Task: estimate the RPBE//r²SCAN+rVV10 result for the etch step (*O)2SiF2 + HF(g) + H2O(g) → (*O)SiF3 + *OH + H2O(g) (HF breaking the Si-O back bond, with H2O as the proton's relay) on α-quartz SiO2(0001) with a surface F density of 9.7 nm⁻² (simulation box with 1.44 nm² in-plane area) (remark: not checked against measurements).
Answer: energy of co-adsorption of both molecules prior to reaction (exothermic negative) -0.24 eV, reaction energy ΔE at the most favourable site found (isolated reactants to isolated products) -0.09 eV and reaction energy ΔEr (free reactants to adsorbed products, desorption excluded) 0.12 eV

Q: What does ωB97M-V//r²SCAN+rVV10 with a CCSD(T) cluster correction give for the etch step (*Ge)3GeBr + H2O(g) + H2O(g) → (*Ge)3Ge(OH) + HBr(g) + H2O(g) (H2O replacing Br, with a second H2O as the proton's relay) on Ge(111), with one Br on each top Ge atom (1.25 nm² cell) (remark: not checked against measurements)?
A: The E_ads of both molecules together before reaction (negative if bound) is -0.48 eV, the ΔEr from isolated reactants to desorbed products is 0.73 eV, the energy of the adsorbed products relative to the separated reactants, before desorption is 0.11 eV and the desorption energy (E_des) of both product molecules is 0.62 eV.

Q: What does HSE06-D3(BJ)//r²SCAN+rVV10 give for the etch step (*N)2(*NH)Si(NH2) + HF(g) + HF(g) → (*N)2SiF(NH2)···*NH2 + HF(g) (HF adding across the Si-N back bond (to *NH), with a second HF as the proton's relay) on amorphous Si3N4 with 4.3 NH2 and 4.3 NH per nm² (at the Si that starts bonded to N at 1.71, N at 1.71, N at 1.81 and N at 1.85 Å, 1.16 nm² cell) (remark: not checked against measurements; a proton is already shared or passed in the adsorbed state; one patch of a glass that a learned potential made; one site of one small amorphous model; the surface is metastable, as it has a lower form)?
A: The energy of co-adsorption of both molecules prior to reaction (exothermic negative) is -1.78 eV.